Formula  Symmetry  Case  Functional  Remark  Result
La2OsPd  Amm2  -  PET-OMat-S (machine-learned potential)  doubtful: it relaxed to a cell whose proportions differ from the given one's by over 8%  atomic volume 24.7 Å³ per atom
Nb2CrMn  Fm-3m  -  HISS  -  density of states within about 0.2 eV of the Fermi energy 0.488 states/eV per atom; average Fermi velocity 5.983 10⁵ m/s
NbW3CN3  P-6m2, no. 187  -  PET-OMAD-S (machine-learned potential)  -  lowest ω_opt(Γ) (< 0 if imaginary) 148.4 cm-1
HgSnSe  P3m1, no. 156  -  r²SCAN+SOC  -  calculated band gap E_g 0.00 eV
CaLa2SnO6  R3, no. 146  -  r2SCAN  without LO-TO splitting  highest optical phonon frequency at Γ 639 cm-1
YNi4Si  Cmmm  -  HSE06  -  atomic volume 13.3 Å³ per atom
In2Al4N3As3  P3m1  on the lattice of Ga2Al4N3As3  PET-MAD-S 1.6 (machine-learned potential)  without LO-TO splitting  highest optical phonon frequency at Γ 817 cm-1
MgGeF6  Fm-3m, no. 225  keeping the MgTiF6 lattice  r2SCAN  -  average distance from each atom to its closest neighbor 1.838 angstrom; mean distance d_avg of the 6 nearest atoms from the Ge site 1.810 angstrom